DFT results

transition-state theory on rev-vdW-DF2//r2SCAN+rVV10 (no better than guessing on published processes) predicts that the initial uptake of (cyclopentadienyl)tris(dimethylamido)hafnium with no inhibitor on bare Cu(111) versus amorphous HfO2 with 6.7 OH per nm² (precursor at 10 Pa) (remark: this method missed its lab check on sticking probabilities; first steps on ideal surfaces, not a film's selectivity; one patch of a glass that a learned potential made; this approach missed its lab check on selectivity; uptake on Cu(111) may be too high) has a decadic logarithm of the uptake rate ratio r(Cu(111))/r(HfO2) at 150 °C of -1.6, a decadic logarithm of the uptake rate ratio r(Cu(111))/r(HfO2) at 250 °C of -2.5 and a decadic logarithm of the uptake rate ratio r(Cu(111))/r(HfO2) at 350 °C of -2.8.